[r²SCAN with a full core hole] amorphous InGaZnO4 of low density (4.75 g/cm³), O atom (neighbours Zn at 1.85 Å (which has 3 O), Zn at 1.93 Å (4 O), In at 2.04 Å (4 O); 2.91 Å from the defect) at an O vacancy (charge 0; the missing O was bonded to 1 In and 1 Ga; nearest metals In at 1.6 Å, Ga at 1.6 Å, In at 3.2 Å, Zn at 3.6 Å and Ga at 3.8 Å), 1 eV broadening, energy scale calibrated to ZnO's measured peak (remark: not checked against measurements; a learned potential made the glass): O K-edge absorption cross section at the 1st of 3 peaks = 1.35 Mb, O K-edge absorption cross section at the 2nd of 3 peaks = 0.63 Mb, O K-edge absorption cross section at the 3rd of 3 peaks = 0.49 Mb
[r²SCAN with half a core hole] amorphous In-Ga-Zn oxide (In:Ga:Zn = 3:1:1), O atom (neighbours Zn at 1.93 Å (which has 4 O), In at 2.08 Å (5 O), In at 2.09 Å (5 O)), defect-free, quenched sample 8, 1 eV broadening, energy scale calibrated to ZnO's measured peak (remark: not checked against measurements; a learned potential made the glass): O K-edge absorption cross section at the 1st of 3 peaks = 1.16 Mb, O K-edge absorption cross section at the 2nd of 3 peaks = 0.74 Mb, O K-edge absorption cross section at the 3rd of 3 peaks = 0.52 Mb
[r²SCAN with half a core hole] a-In-Ga-O (cation ratio In:Ga = 1:2), O atom (neighbours Ga at 1.90 Å (which has 4 O), Ga at 2.02 Å (5 O), In at 2.04 Å (4 O); 3.97 Å from the defect) at an O vacancy (charge +2; the missing O was bonded to 3 Ga; nearest metals Ga at 2.1 Å, Ga at 2.4 Å, Ga at 2.5 Å, In at 3.2 Å and Ga at 3.3 Å), spectral broadening 1 eV, measured ZnO peak used as the energy calibration standard (remark: not checked against measurements; a learned potential made the glass): O K-edge absorption cross section at the 1st of 5 peaks = 1.12 Mb, O K-edge absorption cross section at the 2nd of 5 peaks = 0.82 Mb, O K-edge absorption cross section at the 3rd of 5 peaks = 0.85 Mb, σ_peak (O K-edge, peak 4 of 5) = 0.76 Mb, σ_peak (O K-edge, peak 5 of 5) = 0.49 Mb
[LAK with a full core hole on r²SCAN geometries] a-Ga-Zn-O (cation ratio Ga:Zn = 5:1), O atom (of a hydroxyl; neighbours Ga at 2.08 Å (which has 5 O), Ga at 2.10 Å (5 O), Ga at 2.14 Å (5 O); H at 0.970 Å; 0.97 Å from the defect) at interstitial H (charge +1; as a hydroxyl; nearest metals Ga at 2.5 Å, Ga at 2.5 Å, Zn at 2.5 Å, Zn at 2.5 Å and Ga at 2.6 Å), spectral broadening 1 eV, measured ZnO peak used as the energy calibration standard (remark: not checked against measurements; a learned potential made the glass; includes a lasting rearrangement of the glass): O K-edge absorption cross section at the 1st of 2 peaks = 1.84 Mb, O K-edge absorption cross section at the 2nd of 2 peaks = 0.54 Mb
[LAK with a full core hole on r²SCAN geometries] a-In-Zn-O (cation ratio In:Zn = 1:5), O atom (neighbours Zn at 1.91 Å (which has 4 O), Zn at 1.97 Å (4 O), Zn at 2.02 Å (4 O), In at 2.25 Å (6 O)), defect-free quenched configuration #1, spectral broadening 1 eV, measured ZnO peak used as the energy calibration standard (remark: not checked against measurements; a learned potential made the glass): O K-edge absorption cross section at the 1st of 2 peaks = 1.10 Mb, O K-edge absorption cross section at the 2nd of 2 peaks = 0.57 Mb
[r²SCAN with a full core hole] non-crystalline In–Ga–Zn oxide with [In]:[Ga]:[Zn] = 2:1:3, O atom (neighbours Zn at 1.90 Å (which has 4 O), Zn at 1.99 Å (5 O), In at 2.18 Å (5 O), Ga at 2.19 Å (5 O)), defect-free quenched configuration #2, spectral broadening 1 eV, measured ZnO peak used as the energy calibration standard (remark: not checked against measurements; a learned potential made the glass): O K-edge absorption cross section at the 1st of 2 peaks = 1.14 Mb, O K-edge absorption cross section at the 2nd of 2 peaks = 0.85 Mb
[r²SCAN with half a core hole] amorphous In-Zn oxide (In:Zn = 2:1), O atom (neighbours Zn at 1.89 Å (which has 4 O), In at 2.16 Å (6 O), In at 2.21 Å (6 O)), defect-free, quenched sample 6, 1 eV broadening, energy scale calibrated to ZnO's measured peak (remark: not checked against measurements; a learned potential made the glass): O K-edge absorption cross section at the 1st of 3 peaks = 1.16 Mb, O K-edge absorption cross section at the 2nd of 3 peaks = 0.68 Mb, O K-edge absorption cross section at the 3rd of 3 peaks = 0.71 Mb
[r²SCAN with half a core hole] non-crystalline In–Ga–Zn oxide with [In]:[Ga]:[Zn] = 1:2:1, O atom (neighbours Ga at 1.87 Å (which has 5 O), Ga at 1.88 Å (3 O), In at 2.08 Å (5 O); 2.57 Å from the defect) at an O vacancy (charge 0; the missing O was bonded to 1 In and 2 Ga; nearest metals Ga at 1.6 Å, Ga at 1.6 Å, In at 2.9 Å, Ga at 3.1 Å and Zn at 3.1 Å), spectral broadening 1 eV, measured ZnO peak used as the energy calibration standard (remark: not checked against measurements; a learned potential made the glass): O K-edge absorption cross section at the 1st of 2 peaks = 0.90 Mb, O K-edge absorption cross section at the 2nd of 2 peaks = 1.32 Mb